Q: What does transition-state theory on optB88-vdW//r2SCAN+rVV10 give for the reaction Zr(NMe2)4 → C8H23N4Zr* + H* (by C-H scission; Zr(NMe2)4 = tetrakis(dimethylamido)zirconium) at a full inhibitor layer of (dimethylamino)trimethylsilane (bound by SiMe3(NMe2) → SiC5H14N* + ½ H2; 2.0 per nm²), less one molecule per cell, on clean W(110) (1.48 nm² cell, gas at 10 Pa) (remark: not checked against measurements; other bonds change too; with estimated vibrations)?
A: The log10 of the net rate per site in s⁻¹ at 150 °C, ignoring competing reactions is 4.2, the log10 of the net rate per site in s⁻¹ at 250 °C, ignoring competing reactions is 4.1 and the log10 of the net rate per site in s⁻¹ at 350 °C, ignoring competing reactions is 3.9.

Task: estimate the transition-state theory on r2SCAN+rVV10 result for the reaction O-H* + SiMe3(NMe2) → O-SiMe3* + HNMe2 (SiMe3(NMe2) = (dimethylamino)trimethylsilane) on a-HfO₂ (6.7 OH/nm²) (1.19 nm² cell, gas at 10 Pa) (remark: this method missed its lab check on sticking probabilities; one patch of a glass that a learned potential made; other bonds change too).
Answer: log10 of the net rate per site in s⁻¹ at 150 °C, ignoring competing reactions 0.0, log10 of the net rate per site in s⁻¹ at 250 °C, ignoring competing reactions -0.6, log10 of the net rate per site in s⁻¹ at 350 °C, ignoring competing reactions -1.1 and log10 of the net rate per site in s⁻¹ at 450 °C, ignoring competing reactions -1.4

Q: What does transition-state theory on rev-vdW-DF2//r2SCAN+rVV10 give for the reaction N-H* + Ru(EtCp)2 → N-Ru(EtCp)* + EtCpH (Ru(EtCp)2 = bis(ethylcyclopentadienyl)ruthenium) at a full inhibitor layer of acetylacetone (enol) (bound by Hacac + NH2* → C5H7O2* + NH3; 3.4 per nm²), less one molecule per cell, on amorphous Si₃N₄ film surface with NH₂ and NH site densities of 4.3 and 4.3 nm⁻², respectively (1.16 nm² cell, gas at 10 Pa) (remark: not checked against measurements; its edge-sharing tetrahedra may be unusually reactive; one patch of a glass that a learned potential made; the slab has a lower form; with estimated vibrations)?
A: The log10 of the net rate per site in s⁻¹ at 150 °C, ignoring competing reactions is -32.0, the log10 of the net rate per site in s⁻¹ at 250 °C, ignoring competing reactions is -26.2 and the log10 of the net rate per site in s⁻¹ at 350 °C, ignoring competing reactions is -22.2.

Q: What does transition-state theory on ωB97M-V//r2SCAN+rVV10 give for the reaction RuCpEt(CO)2 → Ru(C5H5)Et(CO)* + CO (RuCpEt(CO)2 = dicarbonyl(cyclopentadienyl)(ethyl)ruthenium) at a full inhibitor layer of bis(dimethylamino)dimethylsilane (bound by SiMe2(NMe2)2 + H* → SiC4H12N* + C2H7N; 0.7 per nm²) on methylated a-SiO₂ (SiOCH model) with 2.8 Si-CH₃ and 1.4 OH per nm² (1.45 nm² cell, gas at 10 Pa) (remark: not checked against measurements; from a constrained structure, not a true saddle; one patch of a glass that a learned potential made; the slab may have a lower form; with estimated vibrations)?
A: The log10 of the net rate per site in s⁻¹ at 150 °C, ignoring competing reactions is -24.0, the log10 of the net rate per site in s⁻¹ at 250 °C, ignoring competing reactions is -19.7 and the log10 of the net rate per site in s⁻¹ at 350 °C, ignoring competing reactions is -16.8.